Computed values

1. Pd$_5$Bi$_2$ (space group C2/m): r2SCAN meta-GGA (remark: metallic, and in good metals electrons carry most of the heat) B/G ratio 4.35, longitudinal sound velocity v$_L$ 3.62 km s⁻¹, transverse speed of sound 1.52 km s⁻¹, v$_m$ 1.72 km s⁻¹, Θ$_D$ 195 K, minimal lattice thermal conductivity (k$_{min}$) 0.54 W m⁻¹ K⁻¹
2. CsAsP2O8 (space group R-3): r2SCAN meta-GGA conduction-band effective mass 1.60 m₀
3. Cs$_2$SrPuO$_4$ (space group P2/m): r²SCAN shifted to the HSE06 gap long-wavelength index of refraction 1.91, electronic part of the relative permittivity (ε$_{el}$) 3.64, optical constant n at 589 nm 1.95, birefringence in the long-wavelength limit 0.111, birefringence at 589 nm 0.126, V$_d$ 26
4. Ba$_3$PuRe$_2$N$_8$ (space group P$\bar{3}$m1): r2SCAN meta-GGA mean Bader basin volume V$_{Bader}$ of Ba 24.8 Å³, mean Bader basin volume V$_{Bader}$ of Pu 16.3 Å³, mean Bader basin volume V$_{Bader}$ of Re 12.7 Å³, mean Bader basin volume V$_{Bader}$ of N 16.6 Å³
5. Nb$_3$Au$_2$ (space group I4/mmm): r2SCAN meta-GGA average Bader charge of Nb 0.63 e, average Bader charge of Au -0.95 e
6. In$_2$CrNpO$_8$ (space group Cmmm): r2SCAN meta-GGA conduction-band effective mass 26.00 m₀
7. Ti$_3$Ni$_2$Ga$_3$ (space group P$\bar{6}$2m): r2SCAN meta-GGA imaginary part of the interband dielectric function at 0.5 eV 59, imaginary part of the interband dielectric function at 0.75 eV 32, imaginary part of the interband dielectric function at 1 eV 39, imaginary part of the interband dielectric function at 1.25 eV 49, imaginary part of the interband dielectric function at 1.5 eV 34, imaginary part of the interband dielectric function at 2 eV 27
8. NpHI$_6$ (space group C2/m): r²SCAN+rVV10 shifted to the HSE06 gap long-wavelength index of refraction 2.73, electronic part of the relative permittivity (ε$_{el}$) 7.43, optical constant n at 589 nm 2.20, birefringence in the long-wavelength limit 0.687, birefringence at 589 nm 0.247, direct optical absorption onset E$_{onset}$ at 1 μm⁻¹ 0.61 eV
9. CaAl (space group I4/mmm): r2SCAN meta-GGA E$_f$ -0.27 eV per atom
10. MnCo$_{10}$B$_3$ (space group Fm$\bar{3}$m): r2SCAN meta-GGA mean Bader basin volume V$_{Bader}$ of Mn 10.6 Å³, mean Bader basin volume V$_{Bader}$ of Co 10.6 Å³, mean Bader basin volume V$_{Bader}$ of B 7.5 Å³
11. Sc$_3$ZnC (space group Pm$\bar{3}$m): r2SCAN meta-GGA mean Bader basin volume V$_{Bader}$ of Sc 12.3 Å³, mean Bader basin volume V$_{Bader}$ of Zn 35.6 Å³, mean Bader basin volume V$_{Bader}$ of C 18.1 Å³
12. Sc$_3$Ni$_3$Zn$_8$ (space group Immm): r2SCAN meta-GGA reflectance at 450 nm 53 %, reflectance at 550 nm 61 %, reflectance at 633 nm 66 %, reflectance at 650 nm 67 %